Simulation summary

Formula & Space group & Theory & Remark & E$_{f}$ [eV per atom] & observed \\
\hline
ordered Cs$_{0.5}$Rb$_{0.5}$CdP & P4mm & r2SCAN+D4+SOC & - & -0.44 & - \\
SnPdTi & P6$_{3}$/mmc & optB88-vdW & - & -0.50 & - \\
ZrSi & Fm-3m & DFT-LDA & doubtful: it includes the strain energy of another functional's geometry & -0.74 & ZrSi (phase not stated): formation enthalpy = -147.8 kJ/mol \\
Rh$_{2}$RuHfB & P4/mmm & MACE-MPA-0 (machine-learned potential) & - & -0.69 & - \\
Mg4PtCuGe2 & P-6m2 & r2SCAN+SOC & - & -0.30 & - \\
YAgK$_{2}$I$_{6}$ & R3 & WC & doubtful: it includes the strain energy of another functional's geometry & -1.55 & - \\
Al$_{3}$CoRu$_{2}$ & P-3m1 & AM05 & - & -0.62 & - \\
ordered Ta$_{2.5}$Nb$_{0.5}$Rh & P-4m2 & r2SCAN+SOC & - & -0.36 & - \\
CdLiCsF$_{6}$ & P312 & HSE06 hybrid DFT & - & -1.80 & - \\
Lu$_{2}$GeMoO$_{8}$ & I-4 & HSE06 hybrid DFT & - & -2.69 & - \\
InNaI$_{4}$ & I-4 & MACE-MPA-0 (machine-learned potential) & - & -0.94 & - \\
Sr$_{4}$BaN$_{2}$Se$_{2}$ & C2/m & r2SCAN meta-GGA & - & -1.35 & - \\
Cu$_{4}$YLi & F-43m & rSCAN & - & -0.18 & - \\
IrTi & Pnma & r2SCAN meta-GGA & - & -0.87 & - \\
IrSnTe4 & C2/m & DFT-LDA & - & -0.15 & - \\
ordered Sn$_{0.375}$Ge$_{0.375}$Si$_{0.25}$ & P3m1 & r2SCAN meta-GGA & - & 0.10 & - \\